Simulation summary

Zr₂WTe₆ in C2/m, no. 12; PET-OMat-S (machine-learned potential) (remark: doubtful: it includes the strain energy of another functional's geometry); ΔE_f -0.52 eV per atom
ordered Cd₀.₅Zn₀.₅Te in P3m1, no. 156; GGA-PBEsol; average volume per atom 31.1 A^3/atom
ordered In₀.₂Ga₀.₄Al₀.₄P in I-4m2, no. 119, -4.5% biaxial strain in the (001) plane, other dimensions held; r2SCAN+rVV10; calculated energy gap 1.36 eV
VTe2 in P63mc; DFT-LDA; net magnetic moment μ 0.00 Bohr magnetons per atom
Fe₇Ni in I4/mmm, no. 139; EAM (force field); arithmetic mean of the Voigt and Reuss shear moduli 72.79 GPa; E_Hill 190.3 GPa; elastic modulus C11 292.1 GPa; elastic modulus C12 63.50 GPa; elastic modulus C13 139.8 GPa; elastic modulus C33 211.8 GPa
NiPtRu₆ in P4/nmm, no. 129; SevenNet-0 (machine-learned potential); average volume per atom 13.9 A^3/atom
CsCdAs₃O₆ in R3, no. 146; GGA-PBEsol; static k value 8.7
Ta2CdBr6 in C2/m; SOGGA; electronic density of states near the Fermi level (within about 0.2 eV) 0.262 states/eV per atom
SrSb₄O₆Br₂ in I4/mmm, no. 139, +0.75% biaxial strain in the (001) plane; vdW-DF3-opt1; E(ε) − E(0) 1.036 meV per atom; mean in-plane normal stress in the tension-positive convention 1.350 GPa
SnSi₄Ge₄C in Cm, no. 8, +1.5% biaxial strain in the (100) plane; r2SCAN+SOC; average volume per atom 20.4 A^3/atom
CN₂OSe₂ in P2₁2₁2₁, no. 19; rev-vdW-DF2; median photon energy hν for optical transitions 4.912 eV
SrVF₆ in Fm-3m, no. 225; DFT-LDA; net magnetic moment μ 0.12 Bohr magnetons per atom